First-principles data

Compound	Space group	System	Theory	Remark	Result	observed
Al2SeS	-	sheet	PBE+D3(BJ)	doubtful	effective mass of electrons 0.53 mₑ	-
PbBi2TiO6	R32	at 6 GPa	r2SCAN+rVV10	-	mh* (harmonic average over directions) 0.703 mₑ	-
NiAgCu2	R-3m, no. 166	-	revTPSS	-	net magnetization 0.1 μB per atom	-
tetragonal lead(II) titanate	-	+2% (001) biaxial strain	PBEsol	doubtful	unit-cell edge length c 4.023 angstrom; D_calc 8.008 g/cc; largest Pb–ligand distance in the first coordination shell 2.821 angstrom; relative change in the (001) interplanar spacing -3.980 %	unstrained PbTiO3 (P4mm): density 7.9 g/cm³ (single crystal); unstrained PbTiO3 (tetragonal perovskite, P4mm): a = 3.895, c = 4.146 Å (298 K)